DFT results

orthorhombic PtAu$_5$ (Cmmm) by r²SCAN -> bare conduction-electron plasma energy E$_p$ 6.88 eV, lowest of the three principal unscreened plasma energies 6.53 eV, first (lowest) plasmon energy 23.64 eV, plasmonic figure of merit −ε′/ε″ at 633 nm 0.58, solar absorptance of an opaque sample 31 %, visible transmittance T$_{vis}$ at a film thickness of 10 nm 30 %
tetragonal BaAgIn$_2$Sn (I4mm) by r²SCAN -> bare conduction-electron plasma energy E$_p$ 3.69 eV, lowest of the three principal unscreened plasma energies 1.72 eV, first (lowest) plasmon energy 10.80 eV, plasmonic figure of merit −ε′/ε″ at 633 nm 0.18, solar absorptance of an opaque sample 41 %, visible transmittance T$_{vis}$ at a film thickness of 10 nm 19 %
monoclinic MgNiIn$_3$ (P2$_1$/m) by r²SCAN -> bare conduction-electron plasma energy E$_p$ 5.04 eV, lowest of the three principal unscreened plasma energies 4.27 eV, first (lowest) plasmon energy 12.15 eV, plasmonic figure of merit −ε′/ε″ at 633 nm 0.52, solar absorptance of an opaque sample 30 %, visible transmittance T$_{vis}$ at a film thickness of 10 nm 17 %
La2Pd4SnSi3 (P-4m2) by r²SCAN -> bare conduction-electron plasma energy E$_p$ 4.75 eV, lowest of the three principal unscreened plasma energies 3.49 eV, first (lowest) plasmon energy 14.20 eV, plasmonic figure of merit −ε′/ε″ at 633 nm 0.18, solar absorptance of an opaque sample 41 %, visible transmittance T$_{vis}$ at a film thickness of 10 nm 35 %
YbTc2O8 (P-3m1) by r²SCAN+rVV10 -> bare conduction-electron plasma energy E$_p$ 0.66 eV, lowest of the three principal unscreened plasma energies 0.56 eV, first (lowest) plasmon energy 8.85 eV, solar absorptance of an opaque sample 84 %, visible transmittance T$_{vis}$ at a film thickness of 10 nm 91 %, spectral extent of optical hyperbolicity 0.00 eV
orthorhombic SrCa$_2$Al$_2$Ge$_2$ (Immm) by r²SCAN -> bare conduction-electron plasma energy E$_p$ 2.57 eV, lowest of the three principal unscreened plasma energies 0.91 eV, first (lowest) plasmon energy 0.76 eV, onset of interband transitions 0.87 eV, spectral width of the transmission window above the plasmon 0.11 eV, solar absorptance of an opaque sample 59 %
orthorhombic Ca$_4$InGe$_3$ (Pmm2) by r²SCAN -> bare conduction-electron plasma energy E$_p$ 2.49 eV, lowest of the three principal unscreened plasma energies 0.73 eV, first (lowest) plasmon energy 12.85 eV, solar absorptance of an opaque sample 58 %, visible transmittance T$_{vis}$ at a film thickness of 10 nm 30 %, spectral extent of optical hyperbolicity 0.53 eV
orthorhombic Mg$_3$Rh$_2$Ga$_9$ (Immm) by r²SCAN -> bare conduction-electron plasma energy E$_p$ 4.74 eV, lowest of the three principal unscreened plasma energies 3.58 eV, first (lowest) plasmon energy 14.89 eV, plasmonic figure of merit −ε′/ε″ at 633 nm 0.05, solar absorptance of an opaque sample 37 %, visible transmittance T$_{vis}$ at a film thickness of 10 nm 15 %
tetragonal NaAmO$_2$ (I4$_1$/amd) by r²SCAN -> bare conduction-electron plasma energy E$_p$ 1.96 eV, lowest of the three principal unscreened plasma energies 1.09 eV, first (lowest) plasmon energy 1.53 eV, spectral width of the transmission window above the plasmon 1.76 eV, solar absorptance of an opaque sample 77 %, visible transmittance T$_{vis}$ at a film thickness of 10 nm 96 %
KC8 (Fddd) by r²SCAN -> bare conduction-electron plasma energy E$_p$ 4.17 eV, lowest of the three principal unscreened plasma energies 0.95 eV, first (lowest) plasmon energy 2.48 eV, spectral width of the transmission window above the plasmon 0.77 eV, plasmonic figure of merit −ε′/ε″ at 633 nm 3.4, solar absorptance of an opaque sample 48 % [observed: plasma energy 5.8 eV (unscreened, graphite intercalation compound, EELS)]
Ba3Cu3Si2 (R-3m) by r²SCAN -> bare conduction-electron plasma energy E$_p$ 3.14 eV, lowest of the three principal unscreened plasma energies 3.00 eV, first (lowest) plasmon energy 10.74 eV, solar absorptance of an opaque sample 55 %, visible transmittance T$_{vis}$ at a film thickness of 10 nm 34 %, spectral extent of optical hyperbolicity 0.00 eV
orthorhombic CaMg$_5$In$_2$ (Immm) by r²SCAN -> bare conduction-electron plasma energy E$_p$ 4.77 eV, lowest of the three principal unscreened plasma energies 3.43 eV, first (lowest) plasmon energy 11.07 eV, plasmonic figure of merit −ε′/ε″ at 633 nm 0.52, solar absorptance of an opaque sample 28 %, visible transmittance T$_{vis}$ at a film thickness of 10 nm 15 %